Simulation summary

We ran r2SCAN on Pd7Ag4 in C2/m and found that its ⟨dNN⟩ (Pd site, 12-fold coordination) is 2.804 angstrom.
When Pd8Sn3 in C2/m is calculated with PBEsol, the ⟨dNN⟩ (Pd site, 12-fold coordination) is 2.825 angstrom.
We ran PBEsol on Fe3Pd2Pt4Ni3 in P2/m and found that its ⟨dNN⟩ (Pd site, 12-fold coordination) is 2.647 angstrom.
We ran PBEsol on Fe2CoPd8 in C2/m and found that its ⟨dNN⟩ (Pd site, 12-fold coordination) is 2.705 angstrom.
We ran PBEsol on Co2NiPd in P2_1/m and found that its ⟨dNN⟩ (Pd site, 12-fold coordination) is 2.561 angstrom.